Simulation summary

* rearranged fluorinated hex-La2O3(0001) with F, F-substituted at 3.3 O per nm² (2 F per O), in-plane supercell area: 1.20 nm2: RPBE//r²SCAN+rVV10 (remark: a rebuilt layer, which a real surface needn't reach; the slab may be too thin) shift of the vacuum level from the unmodified surface (against the potential deep in the slab) 0.34 eV
* Si(111) slab with I surface coverage of 11.7 atoms per square nanometre, built from the bare (2×2) surface with adatoms and rest atoms, in-plane supercell area: 1.53 nm2: HSE06//r²SCAN+rVV10 (remark: a rebuilt layer, which a real surface needn't reach; r2SCAN+rVV10 missed its lab check on level shifts) shift of the vacuum level from the unmodified surface (against the potential deep in the slab) 1.08 eV
* diamond(111), with one H on each top C atom, after replacing 18.3 H per nm² by F, in-plane supercell area: 0.88 nm2: rev-vdW-DF2//r²SCAN+rVV10 (remark: r2SCAN+rVV10 missed its lab check on level shifts) shift of the vacuum level from the unmodified surface (against the potential deep in the slab) 4.51 eV
* reconstructed fluorinated wurtzite ZnO(10-10) surface bearing F, after replacement of 2.2 O atoms per nm² with 2 F each, in-plane supercell area: 1.34 nm2: HSE06//r²SCAN+rVV10 (remark: a rebuilt layer, which a real surface needn't reach) shift of the vacuum level from the unmodified surface (against the potential deep in the slab) 0.03 eV
* F-substituted m-WO3(001), initially bare, with 1.8 O per nm² removed and 2 F added for each, in-plane supercell area: 1.08 nm2: r²SCAN+rVV10 shift of the vacuum level from the unmodified surface (against the potential deep in the slab) 0.68 eV
* Cl-covered In0.5Ga0.5As(110) at a coverage of 5.5 Cl atoms/nm², starting from the clean surface, in-plane supercell area: 1.46 nm2: r²SCAN+rVV10 (remark: a rebuilt layer, which a real surface needn't reach; the alloy is an ordered stand-in; this method missed its lab check on level shifts) shift of the vacuum level from the unmodified surface (against the potential deep in the slab) 1.62 eV
* Ge(111), with one H on each top Ge atom, after adsorbing 4.8 HCl per nm², 1.25 nm² cell: HSE06//r²SCAN+rVV10 (remark: a rebuilt layer, which a real surface needn't reach; r2SCAN+rVV10 missed its lab check on level shifts) shift of the vacuum level from the unmodified surface (against the potential deep in the slab) 0.81 eV
* H-covered GaAs(110) at a coverage of 5.9 H atoms/nm², starting from the clean surface, in-plane supercell area: 1.35 nm2: r²SCAN+rVV10 (remark: this method missed its lab check on level shifts) shift of the vacuum level from the unmodified surface (against the potential deep in the slab) -0.16 eV